Calculated properties

Ni2Sn (space group P63/mmc), (10-10) surface, 11.0 Å film; LDA; E_vac − EF: 4.9 eV
MgNi2Cu3 (space group R-3m), (0001) surface, 12.5 Å film; PBEsol; E_vac − EF: 4.2 eV
hafnium tungsten silicide HfWSi (space group Pnma), (100) surface, 6.9 Å thick film; r2SCAN; E_vac − EF: 3.3 eV
YbAu₂ intermetallic (space group I4/mmm), (110) surface, 7.8 Å thick film; r²SCAN+D4; E_vac − EF: 3.5 eV
Co2Ni (space group I41/amd), (001) surface, 20.7 Å film; BEEF-vdW; E_vac − EF: 4.8 eV
hafnium platinum silicide HfPt₂Si₂ (space group I4/mmm), (100) surface, 5.9 Å thick film; PBEsol; E_vac − EF: 4.7 eV
La₂Ni intermetallic (space group C2/m), (110) surface, 3.5 Å thick film; BLYP; E_vac − EF: 1.3 eV
La2AuGe (space group P4/mmm), (110) surface, 7.7 Å film; PBEsol; E_vac − EF: 3.4 eV